{"compound": "gaseous CoCp", "system": "name: (cyclopentadienyl)cobalt", "method": "ωB97M-V//ωB97X-D3(BJ)", "ground-state multiplicity": 3}
{"compound": "gaseous Ca(OH)⁻", "system": "anion of: hydroxocalcium", "method": "ωB97M-V//ωB97X-D3(BJ)", "ground-state multiplicity": 1}
{"compound": "gaseous Ni(guan)2", "system": "guan: N,N'-diisopropyl-2-dimethylamidoguanidinato", "method": "ωB97M-V//PBE0-D3(BJ)", "remark": "a ground state's spin is unsure", "spin multiplicity of the ground state": 1}
{"compound": "gaseous Mo(NtBu)(NH2)", "system": "name: amido(tert-butylimido)molybdenum", "method": "ωB97M-V//ωB97X-D3(BJ)", "ground-state multiplicity": 4}